Calculated properties

- initially bare hexagonal La2O3(0001), after replacing 1.7 O per nm² by 2 Br each, 1.20 nm² cell: HSE06//r2SCAN+rVV10 highest occupied level of the slab's upper half (relative to vacuum) -7.59 eV, lowest unoccupied level of the slab's upper half (relative to vacuum) -2.48 eV
- an adlayer of atomic Rh on Rh(100), 1.16 nm² cell: RPBE//rev-vdW-DF2 (remark: not checked against measurements) mean formation energy per adsorbate (0.9 per nm², against Rh(s)) 0.67 eV, mean formation energy per adsorbate (13.8 per nm², against Rh(s)) 0.00 eV, mean formation energy per adsorbate (17.2 per nm², against Rh(s)) 0.11 eV
- splitting of adsorbed SiBr3I into adsorbed SiBr2I and one bromine adatom on the silicon-terminated (210) face of HfSi (axis lengths b < c < a): harmonic transition-state theory on r2SCAN+rVV10//rev-vdW-DF2 (remark: the same calculation in rev-vdW-DF2 missed its lab check on barriers; a lower path, on which other bonds change too, may exist; the barrier may be too low, as DFT didn't follow the whole path; it probably has a faster way to split) log10 of the backward rate constant in s⁻¹ (300 °C, per site at unit coverages) 0.7, log10 of the reaction probability per collision from the gas (300 °C) 0.0
- zinc-blende ZnS, vacancy on the sulfur sublattice paired with an aluminum dopant on a zinc site, charge -1, atom: S with 1 Al at 2.32 Å and 3 Zn at 2.33 to 2.38 Å, 2.3 Å from the defect: HSE06 ΔSCF on r2SCAN geometries (remark: such values missed their lab check, which had only other elements) core-level S 2p binding-energy shift (relative to the perfect crystal) -0.25 eV
- InGaZnO4 (amorphous, surface OH: 6.9 nm⁻²), band of the scissor of SiH2 bonded to two O (one mode per cell) at the reacting site after the step O-H* + O-SiH2(NEt2)* → (O)2SiH2* + HNEt2 (earlier: SiH2(NEt2)2 binds at O-H and loses NEt2 as HNEt2), 1.2 nm² per periodic cell: GGA-PBEsol (remark: not checked against measurements; one small patch, and a learned potential made the glass; the product may have lower forms; rough, from few k-points) infrared intensity (per cell, summed over both in-plane directions) 180 km/mol
- amorphous gallium zinc oxide with an atomic Ga:Zn ratio of 2:1, O atom (bonded to 2 Ga and 1 Zn; 2.99 Å from the defect) at an O vacancy with one H 3.6 Å away (charge -1; as H on metal; the missing O was bonded to 2 Ga and 1 Zn; the metals nearest to the vacant site are Ga at 1.5 Å, Ga at 1.6 Å, Zn at 2.1 Å, Ga at 3.2 Å and Ga at 3.2 Å): r²SCAN (remark: such values missed their lab check; a learned potential made the glass; metals trap two of the electrons; includes a lasting rearrangement of the glass) quadrupole coupling C_Q of ¹⁷O 4.68 MHz, field-gradient asymmetry η 0.42
- amorphous In-Zn oxide (In:Zn = 1:5), O atom (bonded to 2 In and 1 Zn; 3.63 Å from the defect) at an O vacancy holding one H (charge +1; as H on metal; the missing O was bonded to 1 In and 3 Zn; nearest metals Zn at 2.0 Å, Zn at 2.2 Å, In at 2.6 Å, Zn at 2.7 Å and Zn at 3.2 Å): HSE06 on r2SCAN geometries (remark: such values missed their lab check; a learned potential made the glass) quadrupole coupling C_Q of ¹⁷O 6.01 MHz
- In-Ga-Zn oxide (amorphous, 10:1:1 metal atomic ratio), In atom (with a share of the trapped electrons; neighbours O at 2.05, 2.21, 2.36 and 2.43 Å; nearest metal Ga at 2.70 Å; 1.79 Å from the defect) at an O vacancy holding one H (charge -1; as H on metal; the missing O was bonded to 3 In and 1 Ga; nearest metals In at 1.8 Å, Ga at 1.9 Å, In at 2.4 Å, In at 2.8 Å and In at 3.4 Å): LAK ΔSCF on r2SCAN geometries (remark: not checked against measurements; a learned potential made the glass; it may ionize in a larger cell; metals trap two of the electrons, and in HSE06 such forms are almost never as stable as charge +1; without the cell's charged background, about 0.2 eV higher per unit of positive charge) core-level In 3d binding-energy shift (relative to its element's mean in the defect-free film) -0.36 eV
- H-Ge(110) surface with each top Ge atom singly terminated, etch step (*Ge)(*GeH)Ge(OH)2 + H2O(g) → (*GeH)Ge(OH)3 + *GeH (H2O breaking the Ge-Ge back bond; once the site has reacted with 1 H2O), A_cell = 1.36 nm²: HSE06-D3(BJ)//r2SCAN+rVV10 (remark: not checked against measurements) adsorption energy before reaction (negative if bound) -0.45 eV, reaction energy (from the separated reactants to the product) -0.26 eV
- fluorine interstitial close to the amorphous HfO2/amorphous InGaZnO4 interface, 5.0 Å into the amorphous InGaZnO4 from interface 2, bonded to 1 In + 1 Zn at charge -1, Fermi level at the VBM of amorphous InGaZnO4, against F2 molecules: HSE (remark: one site in one model; not checked against measurements) formation energy (charge -1) 0.07 eV
- a-Y2O3, one He atom, at one cell's bottleneck, in a ring of 3 Y and 3 O atoms, centred 1.77 Å from the nearest atom of the undisturbed glass, closest contact He to O 2.06 Å: transition-state theory on r2SCAN+rVV10 (remark: not checked against measurements; a learned potential made the glass; bonds of the glass change; counted from a lower form of the glass; uncertain by an order of magnitude or more; a real film may be far more permeable) log10 of the permeability in mol/(m s Pa) (that cell's, dilute gas, 25 °C) -41.9, log10 of the permeability in mol/(m s Pa) (that cell's, dilute gas, 200 °C) -31.4, log10 of the permeability in mol/(m s Pa) (that cell's, dilute gas, 400 °C) -26.1
- bixbyite-phase In2O3(111) after hydroxylation, with 3.4 OH/nm² in bridging positions, C atom (in C12H33HfN4; bonded to 3 H and C; one of 4 alike) of reacted Hf(NEtMe)4 (turned into C12H33HfN4 (with H from the slab, on O)), surface concentration Γ = 0.56 nm⁻²: r2SCAN ΔSCF on r2SCAN+rVV10 geometries (remark: not checked against measurements; other products may be lower) core-level C 1s binding-energy shift (relative to C bonded to 3 H and C in gaseous Hf(NEtMe)4) -0.68 eV, initial-state part of the C 1s shift (relative to C bonded to 3 H and C in gaseous Hf(NEtMe)4) 0.28 eV, final-state (screening) part of the C 1s shift (relative to C bonded to 3 H and C in gaseous Hf(NEtMe)4) -0.96 eV
- Ti2AlN (space group P6_3/mmc), MAX phase, tensile loading along [2-1-10] under uniaxial-stress conditions: r²SCAN transverse strain (perpendicular to the load and to [0001], at 1% tensile strain) -0.1 %, transverse strain (perpendicular to the load and to [0001], at 2.5% tensile strain) -0.4 %, transverse strain (perpendicular to the load and to [0001], at 5% tensile strain) -0.7 %, transverse strain (perpendicular to the load and to [0001], at 7.5% tensile strain) -1.1 %, transverse strain (perpendicular to the load and to [0001], at 10% tensile strain) -1.4 %, transverse strain (perpendicular to the load and to [0001], at 12.5% tensile strain) -1.6 %
- amorphous gallium zinc oxide with an atomic Ga:Zn ratio of 1:2, Zn atom (bonded to 3 O and 1 H; to 4 O without the defect; 1.92 Å from the defect) at an O vacancy holding two H (charge 0; as two H on metals; the missing O was bonded to 1 Ga and 3 Zn; nearest metals Zn at 2.0 Å, Ga at 2.2 Å, Zn at 2.3 Å, Zn at 2.3 Å and Ga at 3.3 Å): r²SCAN (remark: not checked against measurements; a learned potential made the glass; with the core hole its sign may differ) initial-state Zn 1s binding-energy shift (relative to its element's mean in the defect-free film) 0.26 eV, initial-state Zn 1s binding-energy shift (relative to the same atom without the defect) 0.62 eV
- Ru(CO)2 adsorbed on Ru/Si-terminated CsCl-type RuSi(110) precovered with 8.2 SiCl per nm², 0.97 nm² cell: rev-vdW-DF2 (remark: the surface itself rearranges; the layer rearranges into a higher form than its reference, and a lower one may exist; the layer has a lower arrangement that the search missed; the search may have missed a lower arrangement of the layer; the layer is metastable) net Bader charge on the adsorbate -0.70 e, work function change on adsorption 0.63 eV, highest harmonic wavenumber of the adsorbate 1990 cm-1
- amorphous SiO2 with 4.1 F per nm², etch step (*O)2SiF2 + CHF3(g) → (*O)SiF3 + *OCHF2 (CHF3 breaking the Si-O back bond; once the site has reacted with 1 HF), at the Si that starts bonded to F at 1.56, F at 1.57, O at 1.60 and O at 1.60 Å, whose 1.60 Å bond breaks, 1.45 nm² cell: r2SCAN+rVV10 (remark: one patch of a glass that a learned potential made; one site of one small amorphous model; the surface is metastable, as it has a lower form) length of the new Si-F bond in the product 1.56 Å, length of the new O-C bond in the product 1.37 Å